4H-silicon carbide in P6$_3$mc, No. 186, v$_{\mathrm{Si}}$-Mg$_{\mathrm{Si}}$ complex, Si(k) and Si(k) sites, total magnetization 0 μ_B (q = 0) and 1 μ_B (q = -1), metastable structure at q = 0 by DD-r2SCAN (remark: the same atoms are lower as another defect; may be a broken-symmetry spin state; such values missed their lab check) → vertical emission energy for radiative capture of an electron by the defect in charge state 0 2.27 eV, vertical photoionization energy for electron emission from charge state -1 3.02 eV, classical (Franck-Condon) emission energy for radiative hole capture at charge -1 0.48 eV, vertical optical ionization energy, hole to the valence band, initial charge state 0 1.23 eV
clean RuO$_2$(110), ordered monolayer of the amine C12H27N (R-NH2 → RNH2*, R = dodecyl), 2.55 × 10¹⁴ molecules/cm², 1 per cell by rev-vdW-DF2 (remark: this kind of calculation missed its lab check; r2SCAN+rVV10's magnetism here may be an artefact; such changes were mostly too negative; without spin, though the layer may be magnetic) → work function change upon coating -1.81 eV
clean Cu$_2$O(111), etch step F2(g) → F (on 1 Cu) + F (on 3 Cu), with the surface's Cu-Cu and Cu-Cu formed, and Cu-Cu and Cu-Cu parted (F2 breaking its F-F bond), simulation cell of 1.24 nm² by r2SCAN+rVV10 (remark: not checked against measurements; a spin crossing wasn't calculated; no saddle was found; the surface is metastable, as it has a lower form) → activation energy barrier with the start of the path taken as zero 0.00 eV
electron-attachment-induced fragmentation of vapor-phase WF$_5$(NH$_2$) into WF$_4$(NH$_2$)⁻ and neutral F by CCSD(T)//ωB97X-D3(BJ) (remark: not checked against measurements; a large triples correction) → 0 K thermochemical threshold energy 2.81 eV
bond scission in (CH3)2NNH2* to give N(CH3)2* and NH2* on Mo(110) with a pre-existing PF3 adlayer of density 3.6 nm⁻², 1.12 nm² cell by harmonic transition-state theory on RPBE//rev-vdW-DF2 (remark: any barrier to entering the layer is left out; may be too fast, as any rise to the separated fragments isn't counted) → base-10 logarithm of the reaction probability per incident gas molecule at 300 °C, if not blocked by the layer -3.1
amorphous oxide with a metal composition of In:Ga:Zn = 1:1:2, Zn atom (bonded to 5 O at 1.97 to 2.31 Å), quenched sample no. 8, free of defects by LAK on r2SCAN geometries (remark: such values missed their lab check; a learned potential made the glass) → QCC C_Q for Zn-67 -19.6 MHz
wurtzite gallium nitride, S$_{\mathrm{N}}$-Li$_{\mathrm{Ga}}$ complex, charge +1, spin 1, about Cs symmetry, nucleus: Ga with 4 N at 1.94 to 1.95 Å, 3.53 Å from the atom with the most spin, mean of 2 alike by PBEsol on HSE06 geometries → Voronoi atomic spin population ρ -0.001 electrons
the reaction Pt(CH3)3(Cp)* → Pt(cyclo[CCHCHCHCH])(CH3)3* + H* on Si-terminated PtSi(011) (axes b < a < c) precovered with 3.8 N(CH3)2 per nm², 1.58 nm² cell by harmonic transition-state theory on optB88-vdW//rev-vdW-DF2 (remark: the same calculation in rev-vdW-DF2 missed its lab check on clean surfaces' barriers; may be too fast, as any rise to the separated fragments isn't counted) → log10 of the rate constant of the forward reaction in s⁻¹ at 200 °C 2.3, log10 of the rate constant of the forward reaction in s⁻¹ at 300 °C 4.0, log10 of the rate constant of the forward reaction in s⁻¹ at 400 °C 5.1, base-10 logarithm of the reaction probability per incident gas molecule at 300 °C, if not blocked by the layer -8.3